compound & symmetry & system & theory & remark & result & measured \\
\hline
Cu2Al5 & I4/mmm & (110) surface, 9.9 Å film & r2SCAN & - & work function 4.5 eV & - \\
HfPd6Zn5 & Cmmm & (010) surface, 6.0 Å film & r2SCAN & - & work function 4.5 eV & - \\
pyrite-type SiN$_2$ & - & Ag substitutional on Si, 1 out of 16 & PBEsol & - & ΔE$_{sub}$ 7.9 eV & - \\
Mg$_4$La$_2$PtAg & Amm2, No. 38 & - & PBEsol & - & electronic DOS in a window of about ±0.2 eV centered on the Fermi energy 0.574 states/eV per atom & - \\
IrAlF$_6$ & R-3, No. 148 & Rh substitutional on Ir, 1 out of 4 & PBEsol+DMFT & - & largest paramagnetic-state d-shell local moment at long times 0.874 μB; max. d-shell μ$_{inst}$ 1.097 μB & - \\
In$_3$GaAsSb$_3$ & R3m, No. 160 & Cd substitutional on In (next to 3 As and 1 Sb), 1 out of 12 & HSE06 & - & ΔE$_{sub}$ 0.6 eV & - \\
Mo$_5$B$_2$P & Fmmm, No. 69 & As substitutional on P, 1 out of 4 & r2SCAN & - & electronic DOS in a window of about ±0.4 eV centered on the Fermi energy 0.621 states/eV per atom & - \\
WMo$_3$S$_6$Te$_2$ & Pm, No. 6 & neutral H in an interstitial position, simulation box of 24 atoms & optB86b-vdW & - & calculated widest band gap in the vicinity of the Fermi level 0.517 eV; calculated energy separation between the highest filled and lowest empty states 0.000 eV & - \\
rock salt ZnO & Fm-3m, No. 225 & Pt substitutional on Zn, 1 out of 27 & SevenNet-0 (machine-learned potential) & - & ΔE$_{sub}$ 3.5 eV & - \\
YAu2In & P63/mmc & (10-10) surface, 12.2 Å film & HSE06 & - & work function 3.6 eV & - \\
BaZn$_2$Al$_5$ & Immm, No. 71 & - & r²SCAN+SOC & - & electronic DOS in a window of about ±0.2 eV centered on the Fermi energy 0.251 states/eV per atom & - \\
NbMoS$_2$Se$_2$ & P-6m2, No. 187 & neutral Se vacancy defect, simulation box of 24 atoms & r²SCAN+rVV10 & doubtful: the cells may differ in a second way, such as a distortion that only some of them made, so their differences needn't come from the stated change & electronic DOS in a window of about ±0.4 eV centered on the Fermi energy 0.456 states/eV per atom & - \\
Bi$_3$TeSe$_3$ & P2$_1$/m, No. 11 & - & r²SCAN+SOC & - & calculated energy band gap 0.0 eV & - \\
Hf6Zr2N & Fm-3m & - & optB88-vdW & doubtful: it includes the strain energy of another functional's geometry & ΔH$_f$ -0.5 eV per atom & - \\
Hf$_2$NiSi$_2$ & P4/mbm, No. 127 & (100) surface, d$_{slab}$ = 6.1 Å & HSE06 & - & calculated lowest direct band-gap energy E$_{dir}$ 0.311 eV & - \\
HfZrSn$_2$S$_8$ & I-4m2, No. 119 & (100) surface, d$_{slab}$ = 8.3 Å & SCAN+rVV10 & - & electron affinity χ 5.4 eV & - \\
FrCdP & P4/nmm, No. 129 & (100) surface, d$_{slab}$ = 15.7 Å & HSEsol+SOC & doubtful: it includes the strain energy of another functional's geometry & surface formation energy 0.4 J m-2 & - \\
Cd$_2$SSe & Cm, No. 8 & neutral Li in an interstitial position, simulation box of 32 atoms & r2SCAN & - & largest displacement magnitude among host-lattice atoms 0.165 Å & - \\
TiPdSi & Pnma & (001) surface, 11.0 Å film & r²SCAN+D3(BJ) & - & work function 3.9 eV & - \\
Mg$_2$HgZnS$_4$ & I-42m, No. 121 & - & PBEsol & - & elastic stiffness coefficient c$_{44}$ 28.85 GPa; VRH Poisson's ratio 0.354; polycrystalline longitudinal sound velocity 4.686 km/s; transverse elastic wave velocity in the polycrystal 2.230 km/s; Debye temperature from elastic constants 265.4 K & - \\
ScPd$_2$Zn$_3$ & P6/mmm, No. 191 & - & HSEsol & - & incompressibility 128 GPa & - \\
Sc$_2$MnFeCGe$_2$ & Cm, No. 8 & (010) surface, d$_{slab}$ = 7.3 Å & PBEsol & - & electronic DOS in a window of about ±0.2 eV centered on the Fermi energy 0.761 states/eV per atom; degree of spin polarisation around E$_F$ -4.63 %; largest single-site spin moment (m$_{max}$) 1.994 μB & - \\
LaSc$_2$Rh$_9$ & C2/m, No. 12 & (100) surface, d$_{slab}$ = 4.2 Å & WC & - & work function 4.2 eV & - \\
LaYSbO$_2$ & I4mm, No. 107 & neutral La antisite on the Y site, simulation box of 25 atoms & PBEsol & - & electronic DOS in a window of about ±0.4 eV centered on the Fermi energy 0.165 states/eV per atom & - \\
chalcopyrite CuAlS$_2$ & I-42d, No. 122 & Te substitutional on Al, 1 out of 8 & PBEsol+D3(BJ) & - & calculated widest band gap in the vicinity of the Fermi level 0.409 eV; calculated energy separation between the highest filled and lowest empty states 0.000 eV & undoped CuAlS2 (chalcopyrite, I-42d): band gap 3.5 eV (298 K) \\
CaAu$_6$Si$_2$ & P4/mmm, No. 123 & neutral Si antisite on the Au site (8-fold site), simulation box of 36 atoms & HSE06 & - & electronic DOS in a window of about ±0.4 eV centered on the Fermi energy 0.261 states/eV per atom & - \\
CaTi$_2$O$_4$ & Cmcm, No. 63 & Al substitutional on Ti, 1 out of 12 & r²SCAN+SOC & - & ΔE$_{sub}$ 0.2 eV & - \\
MnNiS4 & C2/m & - & PBEsol+SOC & - & calculated energy band gap 0.0 eV & - \\
W2Mo2S3Te5 & P3m1 & - & BEEF-vdW & - & ΔH$_f$ -0.3 eV per atom & - \\
CsRbCd$_2$P$_2$ & P-3m1, No. 164 & (11-20) surface, d$_{slab}$ = 11.0 Å & LDA & doubtful: it includes the strain energy of another functional's geometry & surface formation energy 0.5 J m-2 & - \\
Ruddlesden-Popper Sr$_3$Fe$_2$O$_6$ & I4/mmm, No. 139 & - & rigid-ion Morse (force field) & not the ground state & mean atomic volume 14 Å3/atom & - \\
Mo$_3$S$_2$Se$_4$ & - & neutral Mo vacancy defect (next to 1 S and 5 Se) in a sheet, simulation box of 27 atoms & HISS & doubtful & electron affinity χ 5.0 eV & - \\